Calculated properties

- gaseous TaI5, name: tantalum pentaiodide: PBE0-D3(BJ)//ωB97X-D3(BJ) (remark: not checked against measurements; includes a large, rough spin-orbit shift) ionisation energy (vertical) 8.38 eV
- gaseous TeMe(vinyl), name: methyl(vinyl)tellurium: ωB97M-V//ωB97X-D3(BJ) (remark: not checked against measurements) ionisation energy (vertical) 7.75 eV, first adiabatic ionization energy 7.69 eV
- gaseous InCl2(AsH3), name: (arsine)dichloroindium: PBE0-D3(BJ)//ωB97X-D3(BJ) (remark: not checked against measurements) ionisation energy (vertical) 8.10 eV, first adiabatic ionization energy 7.02 eV, VEA 2.13 eV, adiabatic electron affinity EA_ad 3.02 eV, anion VDE 3.61 eV
- gaseous CH2SiH3, name: silylmethyl radical: B2GP-PLYP-D3(BJ)//ωB97X-D3(BJ) (remark: not checked against measurements) ionisation energy (vertical) 9.37 eV, adiabatic ionisation energy to the rearranged cation 6.91 eV, VEA 0.62 eV, anion VDE 1.20 eV
- gaseous SiMe3(OEt), name: ethoxytrimethylsilane: ωB97M-V//ωB97X-D3(BJ) (remark: not checked against measurements) ionisation energy (vertical) 9.69 eV, first adiabatic ionization energy 9.14 eV
- gaseous Ir(NMe2), name: (dimethylamido)iridium: PBE0-D3(BJ)//ωB97X-D3(BJ) (remark: not checked against measurements) ionisation energy (vertical) 7.30 eV, VEA 0.73 eV, adiabatic electron affinity EA_ad 0.84 eV, anion VDE 1.02 eV
- gaseous RuCl2(NH2), name: amidodichlororuthenium: B2GP-PLYP-D3(BJ)//ωB97X-D3(BJ) (remark: not checked against measurements; spin-contaminated) ionisation energy (vertical) 8.86 eV, first adiabatic ionization energy 8.72 eV
- gaseous TeI2, name: tellurium diiodide: CCSD(T)//ωB97X-D3(BJ) (remark: not checked against measurements) ionisation energy (vertical) 8.12 eV, first adiabatic ionization energy 8.19 eV, adiabatic electron affinity EA_ad 2.58 eV
- gaseous SiCl2(thf), name: dichloro(tetrahydrofuran)silicon: ωB97M-V//ωB97X-D3(BJ) (remark: not checked against measurements) ionisation energy (vertical) 8.39 eV, first adiabatic ionization energy 7.50 eV, AEA (anion consists of loosely bound fragments) 0.60 eV, VDE of the anion (dissociated into weakly bound fragments) 1.56 eV
- gaseous GaMe2(acac), name: (acetylacetonato)dimethylgallium: r2SCAN-D4//ωB97X-D3(BJ) (remark: not checked against measurements) ionisation energy (vertical) 8.08 eV, first adiabatic ionization energy 7.91 eV, adiabatic electron affinity EA_ad 0.48 eV, anion VDE 0.78 eV
- gaseous WSF2, name: difluorosulfidotungsten: PBE0-D3(BJ)//ωB97X-D3(BJ) (remark: not checked against measurements) ionisation energy (vertical) 8.77 eV, first adiabatic ionization energy 8.67 eV, VEA 1.34 eV, adiabatic electron affinity EA_ad 1.66 eV, anion VDE 1.99 eV
- gaseous TiF3, name: titanium trifluoride: r2SCAN-D4//ωB97X-D3(BJ) ionisation energy (vertical) 9.41 eV
- gaseous AlMe3(NCMe), name: (acetonitrile)trimethylaluminium: ωB97M-V//ωB97X-D3(BJ) (remark: not checked against measurements) ionisation energy (vertical) 8.65 eV, first adiabatic ionization energy 7.66 eV, adiabatic electron affinity EA_ad 0.44 eV, anion VDE 1.95 eV
- gaseous RuCp2, name: bis(cyclopentadienyl)ruthenium: PBE0-D3(BJ)//ωB97X-D3(BJ) ionisation energy (vertical) 7.28 eV
- gaseous InMe2, name: dimethylindium: B2GP-PLYP-D3(BJ)//ωB97X-D3(BJ) (remark: not checked against measurements) ionisation energy (vertical) 6.79 eV, first adiabatic ionization energy 5.79 eV, VEA 0.80 eV, adiabatic electron affinity EA_ad 1.23 eV, anion VDE 1.46 eV
- gaseous TaF5(NMe3), name: pentafluoro(trimethylamine)tantalum: PBE0-D3(BJ)//ωB97X-D3(BJ) (remark: not checked against measurements) ionisation energy (vertical) 11.14 eV, adiabatic ionization energy (cation is a weakly bound complex of fragments) 8.60 eV, adiabatic electron affinity EA_ad 0.35 eV, anion VDE 1.11 eV
- gaseous LaCl2I, name: dichloroiodolanthanum: r2SCAN-D4//ωB97X-D3(BJ) ionisation energy (vertical) 9.46 eV
- gaseous SiMe3(SMe), name: (methanethiolato)trimethylsilane: r2SCAN-D4//ωB97X-D3(BJ) (remark: not checked against measurements) ionisation energy (vertical) 8.39 eV, first adiabatic ionization energy 8.15 eV
- gaseous TaF2(NH2), name: amidodifluorotantalum: CCSD(T)//ωB97X-D3(BJ) (remark: not checked against measurements) ionisation energy (vertical) 7.24 eV, first adiabatic ionization energy 7.19 eV, adiabatic electron affinity EA_ad 0.65 eV, anion VDE 0.98 eV
- gaseous TeOCl2, name: dichlorooxotellurium: r2SCAN-D4//ωB97X-D3(BJ) (remark: not checked against measurements) ionisation energy (vertical) 10.51 eV, first adiabatic ionization energy 10.24 eV, VEA 0.95 eV, anion VDE 3.90 eV
- gaseous Hf(MeCp), name: (methylcyclopentadienyl)hafnium: B2GP-PLYP-D3(BJ)//ωB97X-D3(BJ) (remark: not checked against measurements; spin-contaminated) ionisation energy (vertical) 5.86 eV, VEA 0.16 eV
- gaseous Sb(SiMe3)2, name: bis(trimethylsilyl)antimony: ωB97M-V//ωB97X-D3(BJ) (remark: not checked against measurements) ionisation energy (vertical) 7.41 eV, VEA 1.54 eV, adiabatic electron affinity EA_ad 1.74 eV, anion VDE 1.91 eV
- gaseous Ti(OtBu)3, name: tris(tert-butoxo)titanium: PBE0-D3(BJ)//ωB97X-D3(BJ) (remark: not checked against measurements) ionisation energy (vertical) 6.51 eV, first adiabatic ionization energy 6.19 eV, VEA -0.10 eV, adiabatic electron affinity EA_ad 0.00 eV, anion VDE 0.11 eV
- gaseous AsO2Br, name: bromodioxoarsenic: B2GP-PLYP-D3(BJ)//ωB97X-D3(BJ) (remark: not checked against measurements) ionisation energy (vertical) 11.92 eV, first adiabatic ionization energy 11.36 eV, VEA 1.50 eV, adiabatic electron affinity EA_ad 2.98 eV, anion VDE 3.87 eV
- gaseous Mo(N2), name: (dinitrogen)molybdenum: ωB97M-V//ωB97X-D3(BJ) ionisation energy (vertical) 6.85 eV
- gaseous Al(GeH3)Cl2, name: dichloro(germyl)aluminium: ωB97M-V//ωB97X-D3(BJ) (remark: not checked against measurements) ionisation energy (vertical) 10.35 eV, first adiabatic ionization energy 9.43 eV, VEA 0.11 eV, adiabatic electron affinity EA_ad 1.18 eV, anion VDE 2.16 eV
- gaseous AlCl3(AsH3), name: (arsine)trichloroaluminium: ωB97M-V//ωB97X-D3(BJ) (remark: not checked against measurements) ionisation energy (vertical) 10.95 eV, adiabatic electron affinity EA_ad 0.85 eV, anion VDE 2.31 eV
- gaseous Ge(SMe)4, name: tetrakis(methanethiolato)germane: r2SCAN-D4//ωB97X-D3(BJ) (remark: not checked against measurements) ionisation energy (vertical) 8.06 eV, first adiabatic ionization energy 7.87 eV, adiabatic electron affinity EA_ad 0.75 eV, anion VDE 1.98 eV
- gaseous SbCl2(SH), name: dichloro(sulfanyl)antimony: CCSD(T)//ωB97X-D3(BJ) (remark: not checked against measurements) ionisation energy (vertical) 10.14 eV, first adiabatic ionization energy 9.67 eV, VEA 0.34 eV, adiabatic electron affinity EA_ad 1.85 eV, anion VDE 3.20 eV
- gaseous ZrCl3(NHMe), name: trichloro(methylamido)zirconium: PBE0-D3(BJ)//ωB97X-D3(BJ) (remark: not checked against measurements) ionisation energy (vertical) 9.55 eV, first adiabatic ionization energy 8.88 eV, VEA 0.53 eV, adiabatic electron affinity EA_ad 0.99 eV, anion VDE 1.57 eV
- gaseous Y(MeCp), name: (methylcyclopentadienyl)yttrium: CCSD(T)//ωB97X-D3(BJ) (remark: not checked against measurements; a ground state's spin is unsure) ionisation energy (vertical) 5.66 eV, first adiabatic ionization energy 5.62 eV, VEA 0.30 eV, adiabatic electron affinity EA_ad 0.38 eV
- gaseous InO(OH), name: hydroxooxoindium: r2SCAN-D4//ωB97X-D3(BJ) (remark: not checked against measurements) ionisation energy (vertical) 9.39 eV, first adiabatic ionization energy 9.19 eV, VEA 0.81 eV, adiabatic electron affinity EA_ad 1.67 eV, anion VDE 2.68 eV